DFT results

| crystal | case | method | remark | adsorption energy before reaction (negative if bound) [eV] | reaction energy (from the separated reactants to the separated products) [eV] | reaction energy (from the separated reactants to the adsorbed products, before desorption) [eV] | desorption energy of the gaseous product [eV] |
|---|---|---|---|---|---|---|---|
| crystalline SiO₂ in the α-cristobalite form, (101) face, with 4.9 F atoms/nm² | ligand transfer F* + B(OCH3)3 → OCH3* + BF(OCH3)2, which hands OCH3 to a top Si atom (originally bonded to 3 O and 1 F), 1.63 nm² supercell | ωB97M-V//r2SCAN+rVV10 | not checked against measurements | -0.42 | 0.08 | -0.36 | 0.44 |
| Si(110), with one H on each top Si atom | etch step (*Si)(*SiH)2Si• + PF5(g) → (*Si)(*SiH)2SiF + PF4(g) (the dangling bond taking F from PF5), 1.25 nm² cell | rev-vdW-DF2//r2SCAN+rVV10 | not checked against measurements | -0.22 | -0.39 | -0.64 | 0.26 |